Computed values

formula, space group, theory, result
rhombohedral La₂LuAlO₆, R3̄, PET-OMat-S (machine-learned potential), volume 12.9 Å³/atom
trigonal NaCaLaI₆, P312, GGA-PBE, formation energy -1.60 eV/atom